Computed values

[HSE06] HfO2 (space group Pca21), Si on Hf's site next to Zr on Hf's site, charge -1, spin 1/2, about C1 symmetry, nucleus: Zr with 7 O at 2.06 to 2.26 Å, part of the defect, 3.26 Å from the atom with the most spin (remark: the isotropic part is numerically unsure by about 3 MHz; the electron may be partly the host's own; the isotropic part lacks core polarization): principal ⁹¹Zr hyperfine value (smallest in size) = 1.75 MHz, principal ⁹¹Zr hyperfine value (middle in size) = 2.00 MHz, principal ⁹¹Zr hyperfine value (largest in size) = 2.28 MHz
[PBEsol ΔSCF on HSE06 geometries] Hf0.5Zr0.5O2/SiO2 on Si(001), Hf atom (bonded to 5 O at 2.00 to 2.11 Å; 2.1 Å from the defect's centre; 3.8 Å into the amorphous Hf0.5Zr0.5O2 from the SiO2/Hf0.5Zr0.5O2 interface nearest the channel's lower face) at an O vacancy (charge 0; 2.8 Å into the amorphous Hf0.5Zr0.5O2 from the SiO2/Hf0.5Zr0.5O2 interface nearest the channel's lower face) in a stack (remark: atoms' shifts narrowly missed their lab check; one small model of the interface; without the defect, a final state kept from drawing electrons into an empty level; a final state kept from drawing electrons into an empty level; the frozen core made Hf's shifts 21% too large in test molecules): core-level Hf 4f binding-energy shift (relative to the same atom without the defect) = -0.30 eV, initial-state part of the Hf 4f shift (relative to the same atom without the defect) = -0.05 eV, final-state (screening) part of the Hf 4f shift (relative to the same atom without the defect) = -0.25 eV
[HSE06] wurtzite GaN, complex of a Sc-for-Ga substitution and a Mn-for-Ga substitution, charge -1, spin 5/2, about Cs symmetry, nucleus: Ga with 4 N at 1.91 to 1.97 Å, 3.17 Å from the atom with the most spin (remark: the isotropic part lacks core polarization): isotropic ⁶⁹Ga hyperfine coupling a = 7.56 MHz, axial ⁶⁹Ga hyperfine coupling b (A∥ = a + 2b) = 0.60 MHz
[DD-PBE0 on r²SCAN geometries] an extra Ni atom in amorphous HfSiO4, charge -1, Fermi level at mid-gap, mean over cells' lowest sites (remark: not checked against measurements; a learned potential made the glass; this method may prefer other sites): solution energy (against a free Ni atom) = 0.43 eV